Computed values

formula & case & method & remark & result \\
\hline
reaction Mo((CH3)3CN)* → Mo(CH3C(CH2)(CH3)N)* + H* on Mo/Si-terminated tetragonal MoSi2(110) & - & rev-vdW-DF2 & the barrier may be too low, as DFT didn't follow the whole path & breaking C-H bond distance at the TS 1.72 Å; absolute value of the transition-state imaginary frequency, frozen slab 749 1/cm; transition-state net Bader charge of the adsorbate -0.38 e; ZPE difference between transition state and initial state -0.14 eV \\
gas-phase dissociative electron attachment e⁻ + TeMe(SH) → TeMe + SH⁻ & - & B2GP-PLYP-D3(BJ)//ωB97X-D3(BJ) & not checked against measurements & reaction threshold energy from thermochemistry at 0 K -0.02 eV \\
R3m phase of InGaZnO4 with silicon impurities occupying 4% of the indium lattice sites (4.9×10²⁰ per cm³) & crystal with separate Ga and Zn layers, neutral dopants in a periodic supercell, undoped r2SCAN lattice parameters, without SOC & DFT-r2SCAN & not checked against measurements & rms electron–impurity matrix element times supercell volume at momentum transfer 0.50 Å⁻¹, 0.80 eV from the band edge 26 eV Å³ \\
CuAu-type In0.5Ga0.5As & O_i diffusion, an ordered alloy, path: the lowest for long-range travel within one plane, charge 0 & DFT-HSE06 & not checked against measurements & migration barrier 1.66 eV \\
one Sn atom on free-standing pristine monolayer 1H-MoS2 & at the transition state for passing through & r2SCAN+rVV10 & - & distance from the sheet's mid-plane 1.11 Å; Bader charge on the Sn atom 0.97 e; local magnetic moment on the Sn atom from Hirshfeld partitioning 0.00 μ_B; total magnetization 0 μ_B; shortest Sn–S distance d_min 2.28 Å; shortest Sn–Mo distance d_min 2.49 Å \\
β-Si3N4(0001) (6.0 NH2/nm², 6.0 NH/nm²) & Si atom (bonded to 3 Cl and Si, and to N of the surface) of intact adsorbed Si2Cl6, θ = 0.67 nm⁻² & HSE06 ΔSCF on r2SCAN+rVV10 geometries & not checked against measurements & Si 2p3/2 core-electron binding energy shift (ΔCEBE) relative to Si bound to 3 Cl and Si in an isolated Si2Cl6 molecule -2.59 eV \\
wurtzite AlN alloyed with Nd at 33.3% of the cation sites & zero stress, one Al32Nd16N48 special quasirandom structure (SQS) & r2SCAN+rVV10 & - & longitudinal bulk acoustic wave velocity along the c axis, open circuit 7.09 km s⁻¹ \\
amorphous HfO2 with 6.7 OH per nm² & reaction OH* + triazole → C2H2N3* + H2O (triazole = 1,2,4-triazole), 1.19 nm² cell & HSE06-D3(BJ)//r2SCAN+rVV10 & not checked against measurements; one patch of a glass that a learned potential made & energy change of reaction from isolated reactants to adsorbed products -0.89 eV; reaction energy including product desorption, relative to the separated reactants -0.21 eV; energy cost of desorbing the volatile by-product 0.67 eV \\
amorphous Ga2O3 & Ga atom (neighbours O at 1.81, 1.86, 1.86 and 1.86 Å; nearest metal Ga at 2.78 Å; 4.67 Å from the defect) at an O vacancy (charge +1; the missing O was bonded to 3 Ga; nearest metals Ga at 1.7 Å, Ga at 2.5 Å, Ga at 2.6 Å, Ga at 3.6 Å and Ga at 3.6 Å) & LAK on r2SCAN geometries & a learned potential made the glass; this form is never the stable one in HSE06 & s-orbital spin population in the atom's PAW sphere 0.002 electrons; p-orbital spin population in the atom's PAW sphere 0.002 electrons; d spin density integrated over the atom's PAW sphere 0.001 electrons \\
reaction Ta(N(CH3)2)5(g) + 3/2 [AlI3]2(g) + 2 H2(g) → Al3Ta(s) + 5 CH3NCH2(g) + 9 HI(g) & - & RPBE//rev-vdW-DF2 & this method missed its lab check, putting depositions too far uphill & reaction energy from total electronic energies 12.90 eV; free energy change of the reaction at 200 °C, 1 bar of each gas 4.85 eV; free energy change of the reaction at 300 °C, 1 bar of each gas 3.42 eV; free energy change of the reaction at 400 °C, 1 bar of each gas 2.00 eV \\
interstitial O in a-InGaZnO4 at a reduced density of 5.24 g/cm³ & site forming a peroxide O–O dimer in charge state 0, first O bound to In (2.14 Å) and In (2.15 Å), second to Zn (2.04 Å) and In (2.28 Å) & DFT-HSE06 & a learned potential made the glass; not checked against measurements, and a related check on crystals missed; a single hole may be bound too weakly; one site in one model & (0/-1) defect level below the bottom of the conduction band 0.71 eV; acceptor ionization energy (0/-1) 1.76 eV \\
aqueous wet-etch step in which two HF together break the Si-O bond of the SiO2 model Si(OSiH3)2(OH)-OSiH3 & reactants plus 3 explicit H2O, preformed etchant complex conc. 1 M, associative mechanism & PBE0-D3(BJ)/SMD//B3LYP-D4 & this method missed its lab check & Gibbs free energy barrier at 25 °C (largest rise from the reactants or any preceding minimum) 69.5 kJ mol⁻¹; base-10 logarithm of the per-bond Eyring rate in s⁻¹ at 25 °C and a pre-associated etchant concentration of 1 mol L⁻¹ 0.6 \\
the reaction SiH4* + Cl* → SiH3* + HCl* on Co/Si-terminated CoSi(100) precovered with 8.5 Cl per nm² & 1.17 nm² cell & optB88-vdW//rev-vdW-DF2 & the same calculation in rev-vdW-DF2 missed its lab check on clean surfaces' barriers; the surface itself rearranges; the layer rearranges into a higher form than its reference, and a lower one may exist; the barrier may be too high, as the path starts above the reactants' lowest state & ΔE‡ from the separately adsorbed reactants 2.30 eV \\
TiCpCl3 adsorbed on Al-terminated Al3Ti(110) & - & detailed balance with unit sticking on rev-vdW-DF2 & this method missed its lab check on binding energies & log10 k_des(200 °C) in s⁻¹ 7.6; log10 k_des(300 °C) in s⁻¹ 9.1; log10 k_des(400 °C) in s⁻¹ 10.2 \\
CHCHCHCHC* + O* → CCHCHCHC* + OH* on Ir(211) & - & harmonic transition-state theory on RPBE//rev-vdW-DF2 & the barrier may be far too high, as the path may not begin at the reactant's lowest pose & log10 of the forward rate coefficient in s⁻¹ per surface site at 200 °C, for unit coverages of the reactants -1.9; log10 of the forward rate coefficient in s⁻¹ per surface site at 300 °C, for unit coverages of the reactants 0.8; log10 of the forward rate coefficient in s⁻¹ per surface site at 400 °C, for unit coverages of the reactants 2.6; common logarithm of the rate constant of the back reaction in s⁻¹ per site, at 300 °C and unit coverages 2.0 \\
gas-phase reaction CH2C(NH2)NH2 → CHCNH2 + NH3 & - & PBE0-D3(BJ) & not checked against measurements & molar reaction enthalpy at 298 K 182.1 kJ mol⁻¹; entropy of reaction at 298 K and 1 bar 162 J/(mol K) \\
aqueous species Ni(SO4)2(H2O)4²⁻ & octahedral, triplet, ligand bound by 2 sulfuryl O; ligand, in any protonation state: sulfate & B3LYP-D4/C-PCM with no outer waters & - & O-H bond distance (most positive H) 0.970 Å; zero-point vibrational energy (ZPVE) 356.9 kJ mol⁻¹; coordination number of nickel 6 \\
α-quartz silica & complex formed by a N substitutional on O and a Mg substitutional on Si (N_O–Mg_Si), q = -1, point group C1 & PBEsol at r2SCAN's lattice & - & N–Si bond length at the defect 1.749 Å \\
NH2NH coadsorbed with EtCp on Ru(0001) (EtCp preadsorbed at 1.9 nm⁻²) & 1.59 nm² surface supercell & rev-vdW-DF2 & - & q_Bader(ads) -0.32 e; Δφ on adsorption -0.30 eV; wavenumber of the stiffest harmonic adsorbate mode 3345 1/cm \\
La-doped tetragonal (P42/nmc) ZrO2 with La on 6.25% of cation sites and compensating vacancies on 1.56% of O sites & in-plane lattice fixed to the polar phase's (001) plane at -1% biaxial strain, most stable orientation of this phase, one Zr30La2O63 special quasirandom structure & r2SCAN+rVV10 & - & mean Born dynamical charge of La 4.29 e; mean Born dynamical charge of Zr 5.42 e; mean Born dynamical charge of O -2.72 e \\
gas-phase oxidative addition MoHCp(CO)2 + NH3 → MoH2(NH2)Cp(CO)2 & - & transition-state theory with Eckart tunneling on r2SCAN-D4//ωB97X-D3(BJ) & the same calculation in ωB97M-V missed its lab check on rates; may be far slower at low pressure; the pair may be trapped as a complex & log10 k_HPL at 100 °C (k in cm³/molecule/s) -15.1; log10 k_HPL at 200 °C (k in cm³/molecule/s) -14.8; log10 k_HPL at 300 °C (k in cm³/molecule/s) -14.5; log10 k_HPL at 400 °C (k in cm³/molecule/s) -14.3 \\
aqueous cleavage of the Si-F bond of Si(OSiH3)3-F (a cluster model of fluorinated SiO2) by OH⁻ & extra explicit waters: 3, etchant: 1 M, mechanism: associative & PBE0-D3(BJ)/SMD//B3LYP-D4 & this method missed its lab check; no saddle was found, so a constrained structure stands in for it & ΔG of TS1 for Si-O bond formation at 25 °C with respect to the separate reactants 47.6 kJ mol⁻¹ \\
hcp Ru(0001) / 7 atomic planes of N-terminated WC-type TaN(0001) / hcp Ru(0001) junction & bottom-to-top order, 16:13:16 commensurate interface supercell (surface cells per layer), max. strain 1.4%, layer-to-layer twist of close-packed rows 14°, then 14° & DFT-r2SCAN & this method missed its lab check; an idealized interface & interface work of adhesion, TaN/top Ru 3.12 J/m2 \\
gaseous SFBr & name: bromofluorosulfur & PBE0-D3(BJ)//ωB97X-D3(BJ) & not checked against measurements & vertical IP 9.51 eV; electron affinity (vertical) 0.38 eV; EA_adiab 1.99 eV; vertical detachment energy of the anion 3.46 eV \\